Calculated properties

[HSE06 hybrid DFT] Ga3Al3P4Sb2 in Cm, no. 8: calculated widest gap near the Fermi level = 1.452 eV, calculated gap between filled and empty levels = 1.452 eV
[DFT (PBEsol)] Mg5Au3 in I4/mcm, no. 140, (101) surface, thickness t = 11.9 Å: density of states within about 0.2 eV of the Fermi level = 0.352 states/eV per atom
[AM05] La2Pt3Zn2 in P2_1/m, no. 11, neutral La self-interstitial, 28 atoms per supercell: density of states within about 0.4 eV of the Fermi level = 0.527 states/eV per atom
[HSE03] Fe3Pd4Ni in C2/m, no. 12, Ag incorporated on the Pd sublattice, 1 in every 16 substituted (remark: doubtful: the cells may be in different spin or electronic states, so their differences needn't come from the stated change): density of states within about 0.4 eV of the Fermi level = 0.328 states/eV per atom, spin polarisation near the Fermi level = -39.69 %, net spin moment of the cell = 48.19 μB, largest spin moment on one atom = 3.611 μB
[MS-PBEl] Fr3Cu3As2 in R-3m, no. 166, Te incorporated on the As sublattice, 1 in every 8 substituted (remark: doubtful: it includes the strain energy of another functional's geometry): substitution energy = 0.23 eV
[r2SCAN meta-GGA] monoclinic gallium(III) sulfide, Pb incorporated on the Ga sublattice (site 2 of 2), 1 in every 12 substituted: substitution energy = 2.17 eV
[HSE06+D3(BJ)] trivanadium heptoxide (V3O7) in Pmmn, no. 59, Cl incorporated on the O sublattice (site 1 of 3), 1 in every 28 substituted: calculated gap between filled and empty levels = 1.643 eV, net spin moment of the cell = 5 μB, largest spin moment on one atom = 1.755 μB
[HSE06 hybrid DFT] Ir3PtAl4 in P4/mmm, (110) surface, 6.2 Å film: work function = 4.95 eV
[r2SCAN meta-GGA] Sc3FeSi3 in C2/m, no. 12, Hf incorporated on the Sc sublattice (10-fold site), 1 in every 18 substituted: density of states within about 0.4 eV of the Fermi level = 0.573 states/eV per atom
[r2SCAN meta-GGA] Ba2TiFeO6 in Fm-3m, no. 225, neutral Fe vacancy defect, 40 atoms per supercell: density of states within about 0.4 eV of the Fermi level = 0.188 states/eV per atom, largest spin moment on one atom = 2.595 μB
[DFT (PBEsol)] ordered Ca3Sn0.5Si0.5O in Pmma, no. 51: volume = 21.1 Å³ per atom
[SevenNet-l3i5 (machine-learned potential)] In2Ga6P3As5 in P1, neutral As-on-Ga antisite (site 4 of 6), 32-atom cell, from the pure elements: defect formation energy = 1.11 eV
[MS0] VCr4Al in F-43m, no. 216, neutral antisite vanadium on the Cr sublattice, 24 atoms per supercell: density of states within about 0.4 eV of the Fermi level = 0.619 states/eV per atom
[DFT (PBEsol)] La5Ru2Zn in Fmmm, Ba substituting for La (3-fold site), 1 in 20: lattice constant a = 11.05 Å, lattice constant b = 11.14 Å, lattice constant c = 13.81 Å, mean distance from the doped site to its 3 nearest neighbours = 3.242 Å, change in volume per atom = 1.207 %
[DFT (PBEsol)] CaNi4Sb2 in P42/mnm, (001) surface, 9.8 Å film: surface energy = 1.44 J/m²
[r2SCAN+SOC] Pt7Ag5 in P2/m, no. 10: density of states within about 0.4 eV of the Fermi level = 0.766 states/eV per atom
[HISS] Ca2PN3 in Cmce, no. 64, (001) surface, thickness t = 16.8 Å: electron affinity = 1.16 eV
[r2SCAN meta-GGA] Ag2HgSiSSe3 in Cm, no. 8, As incorporated on the S sublattice, 1 in every 4 substituted: lattice constant a = 8.198 Å, lattice constant b = 8.200 Å, lattice constant c = 7.215 Å, mean distance from the doped site to its nearest neighbour = 2.332 Å, change in volume per atom = 1.032 %
[DFT (PBEsol)] V2CoNiSi2 in R-3m, no. 166, (11-20) surface, thickness t = 3.8 Å: work function = 4.54 eV
[HSE06 hybrid DFT] Ti2InN in P63/mmc, Hf substituting for In, 25% Hf: density of states within about 0.4 eV of the Fermi level = 0.452 states/eV per atom
[rev-vdW-DF2] TiMo2NbSe8 in Pmm2, no. 25: volume = 21.0 Å³ per atom
[r2SCAN+SOC] Mg4Au2Zn in R-3m, no. 166, In incorporated on the Zn sublattice, 1 in every 7 substituted: density of states within about 0.4 eV of the Fermi level = 0.277 states/eV per atom
[DFT (PBEsol)] Y2Sc12In2SiN15 in P-1, no. 2: calculated gap between filled and empty levels = 0.000 eV
[HSE06 hybrid DFT] Sr3Pt4Ga7 in P-1, no. 2, neutral Pt vacancy defect (5-fold site), 28-atom supercell, referenced to the pure elements (remark: doubtful: it includes the strain energy of another functional's geometry): defect formation energy = 2.46 eV